DFT results

According to r2SCAN, an O atom (bonded to 2 Ga and 1 Zn; 3.49 Å from the defect) at an O vacancy (charge 0; the missing O was bonded to 3 In and 1 Ga; nearest metals In at 1.5 Å, In at 2.1 Å, In at 2.4 Å, Ga at 2.8 Å and In at 3.7 Å) in a-InGaZnO4 (cooling rate 270 K/ps) (remark: not checked against measurements; a learned potential made the glass; with the core hole its sign may differ) has an initial-state contribution to the O 1s binding energy shift from the average over O atoms in the defect-free film of 0.19 eV and a defect-induced initial-state shift in the O 1s binding energy of the same atom of -0.39 eV.